Computed values

bare W(110), surface W atom (bonded to H and 10 W, and to S of the adsorbate; 0.1 Å above the adsorbate-free surface's top heavy atom) beside the adsorbed product of the step EtSH → SEt* + H* (EtSH dissociates at a bond to H), coverage 0.88 per nm² by r2SCAN on r2SCAN+rVV10 geometries (remark: the product may have lower forms) -> W Bader charge (ground state) 0.29 e, Bader charge of W with the core hole (hole charge included) -0.27 e